acetylacetone (enol) adsorbed on fluorinated wurtzite ZnO(0001), with 5.6 bridging F per nm², coverage 0.92 per nm², intact; ωB97M-V//r2SCAN+rVV10 (remark: not checked against measurements; the slab has an unscreened polarization field; a bond of the surface opens); E_ads (negative for stable adsorption) -1.74 eV
clean anatase TiO2(001) with 5.5 O/nm² exchanged for S, 1.28 nm² cell; r2SCAN+rVV10 (remark: the starting surface has a lower form); HOMO level of the slab's upper half relative to vacuum -7.02 eV; E_CBM − E_vac for the slab's top half -5.86 eV
bare α-quartz SiO2(0001) surface, its dangling bonds closed by Si–O–Si bridges, with HF added (7.0 per nm²), recoil ejection of H2O from the surface, kick along the outward normal to the group H2O as a whole, which has no covalent bonds to the surface and whose O lies 0.60 Å below the highest atom, 1.44 nm² cell at 0 K, one trajectory after a recoil of 0.8502 eV; r2SCAN molecular dynamics (remark: may be off, as the trajectory didn't conserve energy well); kinetic energy of H2O along the surface normal at t = 17.8 fs 0.72 eV; kinetic energy of H2O along the surface normal at t = 37.3 fs 0.54 eV; kinetic energy of H2O along the surface normal at t = 59.8 fs 0.39 eV; kinetic energy of H2O along the surface normal at t = 85.3 fs 0.30 eV
a free-standing (110) film of 10 cation layers cut from rock salt (Fm-3m) AlN, 2×2 cell, with 5 H2O taken up on each face per 46 Å² cell; r2SCAN+rVV10 (remark: not checked against measurements); σ_surf along the 5.70 Å cell vector (tension-positive convention) -1.90 N/m; τ_⊥ (surface stress normal to the 5.70 Å cell edge, tension positive) 3.27 N/m; unsigned shear surface stress along the cell's 5.70 Å side 0.01 N/m
phosphorus adatom on tungsten (110); RPBE (remark: not checked against measurements); energy change on adsorbing an isolated atom on the surface (negative if bound) -5.590 eV
reaction of the OH⁻ anion with AlCl2(H2O)–AsH2 (model compound for AlAs) that cleaves the Al–As linkage in water, 3 further explicit waters, etchant at 1 mol/L, an alternative to the lowest path found, hydrolysis; ωB97M-V/C-PCM//B3LYP-D4 (remark: this method missed its lab check; the metal has fewer neighbors than in many solids, so may react far more easily than its film; the metal may hold too few waters; ωB97M-V's barriers on metals are below measured ones); Gibbs free energy barrier at 25 °C (largest rise from the reactants or any preceding minimum) 58.0 kJ/mol
Ge4SeS3 (space group P-1), substitutional lithium on the germanium site, an ordered alloy, on the 2i site with 3 S neighbours at a mean 2.44 Å; r2SCAN+rVV10 with HSE06 band edges + a hydrogenic model with r2SCAN's band mass (remark: this method missed its lab check); (0/-) defect level above the top of the valence band 0.04 eV; (0/-) defect level below the bottom of the conduction band 1.57 eV
reaction Al(CH3CH(CH2)CH3)(acac)* → Al(CH3CH(CH2)CH3)* + acac* on Al-terminated Ni2Al3(10-11), acac: acetylacetonate; RPBE//rev-vdW-DF2 (remark: this method puts whole depositions too far uphill); ΔE of reaction with adsorbates at infinite separation -0.10 eV
scission of surface-bound Al(CH3)F2 into surface-bound AlF2 and CH3 on Pt(111); RPBE//rev-vdW-DF2; transition-state energy referenced to the vapour-phase reactant -0.81 eV
a-InGaZnO (In:Ga:Zn = 3:2:1), In atom (neighbours O at 2.12, 2.12, 2.19, 2.22, 2.24 and 2.49 Å; nearest metal Ga at 3.13 Å), defect-free, quenched sample 3; DFT-r2SCAN (remark: not checked against measurements; a learned potential made the glass); ΔE_B(In 1s, initial state) with respect to the pristine-film In average 0.31 eV
Co (space group Fm-3m), Ru-O pair (Ru on Co's site and interstitial O), 108-site supercell, 3.97 Å apart, sharing 1 host neighbour, O beside 6 Co, parallel moments; DFT-r2SCAN (remark: not checked against measurements; r2SCAN overstates cobalt's moment); pair binding energy (positive when binding is favorable) -0.004 eV
a-Ta2O5 functionalized with OH at 4.7 groups/nm², intact adsorbed pyridine, coverage 0.79 per nm²; r2SCAN on r2SCAN+rVV10 geometries (remark: one small patch, and a learned potential made the glass; the surface is metastable, as it has a lower form); ΔE_vac relative to the adsorbate-free surface -0.08 eV
amorphous In-Ga-Zn oxide (In:Ga:Zn = 1:2:1), O atom (bonded to 3 In; 3.15 Å from the defect) at an O vacancy (charge +2; the missing O was bonded to 2 In, 1 Ga and 1 Zn; nearest metals In at 2.3 Å, In at 2.5 Å, Ga at 2.5 Å, Zn at 2.5 Å and In at 3.3 Å); DFT-r2SCAN (remark: such values missed their lab check; a learned potential made the glass); C_Q (e²qQ/h) of ¹⁷O 5.07 MHz; EFG asymmetry parameter η 0.54
3C-SiC (space group F-43m), Rh on Si's site, net spin 0 μB at charge +1 and 1 μB at charge 0; r2SCAN + one-dimensional multiphonon theory with HSE06 coupling (remark: other routes probably dominate; such values missed their lab check badly, and real capture can be far faster); direct nonradiative multiphonon hole capture cross section at T = 300 K, initial charge state 0 2.5e-21 cm²
an extra Au atom in amorphous SiO2, charge +1, mean over cells; DD-PBE0 on r2SCAN geometries (remark: the same calculation in r2SCAN missed its lab check; a learned potential made the glass); migration energy barrier to a distance of 10 Å, referenced to the lowest site 0.77 eV
amorphous Ga-Zn oxide (Ga:Zn = 1:1), Zn atom (bonded to 3 O and 1 H; to 4 O without the defect; 1.78 Å from the defect) at an O vacancy holding one H (charge +1; as H on metal; the missing O was bonded to 2 Ga and 1 Zn; nearest metals Zn at 1.9 Å, Ga at 2.0 Å, Ga at 3.1 Å, Zn at 3.3 Å and Zn at 3.5 Å); DFT-r2SCAN (remark: not checked against measurements; a learned potential made the glass; without the cell's charged background, about 0.2 eV higher per unit of positive charge; with the core hole its sign may differ); ΔE_B(Zn 1s, initial state) with respect to the pristine-film Zn average 0.98 eV; Zn 1s BE shift (initial state only, same atom, defective minus pristine) 0.75 eV
adsorbate-free Mo(110), C atom (in C10H24N3W; bonded to 3 H and C; one of 6 alike) of reacted W(NtBu)2(NMe2)2 (split into C10H24N3W (on Mo) and C2H6N (on Mo)), coverage 0.65 per nm²; r2SCAN ΔSCF on r2SCAN+rVV10 geometries (remark: its lab check passed, but had no case like this; other products may be lower; the hole is probably overscreened in this small cell; a charge-transfer final state, so the main line may lie higher); C 1s BE (vs. E_F, one-point calibration to experiment) 285.42 eV
rutile GeO2, substitutional manganese on the germanium site, charge -1, spin 2, about D2h symmetry, nucleus: O with 3 Ge at 1.84 to 1.90 Å, 4.4 Å from the atom with the most spin, mean of 2 alike; r2SCAN on HSE06 geometries; e²qQ/h for ¹⁷O 7.40 MHz; spin density integrated over the atom's Voronoi cell 0.006 electrons
Si(110), with one H on each top Si atom, etch step (*Si)(*SiH)2SiH → the surface without it + SiH2(g) (SiH2 leaving, with its neighbour's H), 1.25 nm² cell; HSE06-D3(BJ)//r2SCAN+rVV10 (remark: its k-points omit Γ, so the gap may be too wide); calculated HOMO–LUMO gap of the thin slab before the step, including surface states 2.51 eV; vacuum-referenced highest occupied eigenvalue of the slab prior to the step -5.54 eV; LUMO level of the slab before the etch step (E_vac = 0) -3.03 eV
ZnS in the flat-layer P6_3/mmc-type hexagonal structure (planarity imposed), 50% of cation sites occupied by Cd, stress-free, one quasi-random Zn24Cd24S48 cell; HSE06 on r2SCAN+rVV10 geometries (remark: not checked against measurements); relative energy with respect to the wurtzite phase 265.9 meV per formula unit
otherwise clean InAs(001)-β2(2×4), reaction PH3(g) + CH3* → PH2* + CH4(g) (exchange with a surface group; the molecule's H atom bonds to the surface group's C atom, and the rest of the molecule stays on the surface) at a surface In atom at the trench's edge, a neighbouring As bears H, 2.96 nm² cell; transition-state theory on RPBE//r2SCAN+rVV10 (remark: not checked against measurements); common logarithm of the barrier-crossing frequency per free site, in s⁻¹, from the gas at 1 Torr and 400 °C -6.8; common logarithm of the barrier-crossing frequency per free site, in s⁻¹, from the gas at 1 Torr and 550 °C -5.1; common logarithm of the barrier-crossing frequency per free site, in s⁻¹, from the gas at 1 Torr and 700 °C -4.0
aqueous oxidation of the Si-P bond of SiH2(OH)-PH2 (a cluster model of phosphorus-doped silicon) by H2SO5, 3 further explicit waters, etchant at 1 mol/L, its parts already together, multistep oxidation; r2SCAN-D4/SMD//B3LYP-D4 (remark: this method missed its lab check; B3LYP-D4 and ωB97M-V disagree, so the saddle may be misplaced); Gibbs free energy barrier at 25 °C (largest rise from the reactants or any preceding minimum) 41.7 kJ/mol; log10 of the Eyring rate constant per bond (s⁻¹) at 25 °C and 1 M preassociated etchant 5.5
wurtzite GaN (space group P63mc), Mn on Ga's site next to Zn on Ga's site, charge -1, spin 2, about Cs symmetry, nucleus: Ga with 4 N at 1.92 to 1.96 Å, 3.16 Å from the atom with the most spin, mean of 2 alike; DFT-HSE06 (remark: the isotropic part lacks core polarization); smallest-magnitude principal value of the ⁶⁹Ga hyperfine tensor 8.91 MHz; ⁶⁹Ga A-tensor eigenvalue of intermediate magnitude 9.77 MHz; principal value of A(⁶⁹Ga) with the greatest magnitude 11.5 MHz
third transition state in the aqueous cleavage of the Si-Ge bond of Si(OH)3-GeH3 (a cluster model of SiGe) by HF2⁻ with NH4⁺, 3 further explicit waters, etchant at 1 mol/L, its parts already together, associative path; at this point: 2 H transfers; B3LYP-D4/C-PCM; Si–Ge distance to the leaving group 4.156 Å; imag. freq. (abs. value) 1244 cm-1
surface reaction CH3CH* → CH3* + CH* over Al-terminated D0_23-ZrAl3(110); r2SCAN+rVV10//rev-vdW-DF2 (remark: the same calculation in rev-vdW-DF2 missed its lab check); activation barrier relative to the adsorbed reactant 1.85 eV
isolated Ti adatom on monolayer MoS2 under 3% biaxial tensile strain; transition-state theory on PBEsol with r2SCAN+rVV10's prefactor (remark: the same calculation in r2SCAN+rVV10 missed its lab check on barriers; assumes that the spin changes freely along the path; functionals disagree on its spin); surface-diffusion hop rate per path, lowest-barrier direction, 25 °C 0.0039 s⁻¹; surface-diffusion hop rate per path, lowest-barrier direction, 100 °C 4.2 s⁻¹; surface-diffusion hop rate per path, lowest-barrier direction, 250 °C 12000 s⁻¹; surface-diffusion hop rate per path, lowest-barrier direction, 400 °C 960000 s⁻¹
amorphous InGaO_x (In/Ga = 1/1), O atom (bonded to 1 In and 2 Ga; 2.70 Å from the defect) at interstitial H (charge -1; as H on metal; nearest metals In at 1.8 Å, Ga at 2.9 Å, Ga at 3.0 Å, Ga at 3.2 Å and Ga at 3.3 Å); DFT-r2SCAN (remark: such values missed their lab check; a learned potential made the glass; usually not the lowest form at this charge); C_Q (e²qQ/h) of ¹⁷O 5.14 MHz; EFG asymmetry parameter η 0.37
TaN (space group P-62m), interstitial bromine diffusion, at rest Br takes a site of N and pushes that atom out, at the highest saddle for diffusion along [001], Br next to 5 Ta and 6 N, host N displaced off the lattice sites; DFT-r2SCAN; Br vibrational energy ħω (lowest of three modes, frozen host lattice) 33 meV; Br vibrational energy ħω (middle of three modes, frozen host lattice) 36 meV; highest vibrational mode energy ħω of Br (host atoms fixed) 40 meV
hydroxyl-terminated α-Al2O3(0001) at a bridging OH coverage of 15.3 nm⁻², C atom (in C5H5Ni; bonded to H, 2 C and Ni; one of 5 alike) of the adsorbed product of the step O-H* + NiCp2 → O-Ni(C5H5)* + CpH, coverage 0.73 per nm²; PBEsol ΔSCF on r2SCAN+rVV10 geometries (remark: not checked against measurements; the product may have lower forms); C 1s core-level shift with respect to C bound to 4 H atoms in gaseous CH4 -2.22 eV
ferroelectric LiTaO3 (space group R3c), Pt on Ta's site; DD-RSH-CAM (remark: spin-orbit coupling matters here, and is left out; less sure for a partly filled d or f shell; a charge may not be stable); (2+/+) defect level above the top of the valence band 2.19 eV; (2+/+) defect level below the bottom of the conduction band 4.35 eV; (+/0) defect level above the top of the valence band 2.25 eV; (+/0) defect level below the bottom of the conduction band 4.29 eV; (0/-) defect level above the top of the valence band 2.37 eV; (0/-) defect level below the bottom of the conduction band 4.17 eV
solution reaction H2O2 + Si(OH)3(OAs(OH)2) → Si(OH)3(OOH) + As(OH)3 (solvent: water), undissociated molecules at 1 mol/L in pure water, no explicit solvent; ωB97M-V/SMD//B3LYP-D4 (remark: checked against only a few measurements); reaction Gibbs energy Δ_rG at 25 °C 16.6 kJ/mol; ΔE_rxn (electronic) 32.3 kJ/mol
amorphous GaZnO_x (Ga/Zn = 2/1), O atom (bonded to 2 Ga and 1 Zn; 3.15 Å from the defect) at an O vacancy holding two H (charge +2; as one H on metal and a hydroxyl; the missing O was bonded to 2 Ga and 2 Zn; nearest metals Ga at 1.7 Å, Ga at 2.3 Å, Zn at 2.4 Å, Zn at 2.5 Å and Ga at 3.5 Å); DFT-r2SCAN (remark: such values missed their lab check; a learned potential made the glass); C_Q (e²qQ/h) of ¹⁷O 4.78 MHz; EFG asymmetry parameter η 0.61